Simulation summary

Task: estimate the LAK on r²SCAN geometries result for an In atom (bonded to 5 O; 3.63 Å from the defect) at interstitial H (charge -1; as H on metal; nearest metals In at 1.8 Å, In at 1.9 Å, Zn at 2.2 Å, Zn at 3.5 Å and In at 3.5 Å) in indium zinc oxide (amorphous, 5 In per 1 Zn) (remark: such values missed their lab check, which had only other elements; a learned potential made the glass; usually not the lowest form at this charge).
Answer: C_Q (e²qQ/h) of ¹¹⁵In 325 MHz